trigonal In₂Ga₃AlN₆ (space group P3m1, trigonal) | RPBE | directional harmonic mean hole mass ⟨1/mh*⟩⁻¹: 0.509 m₀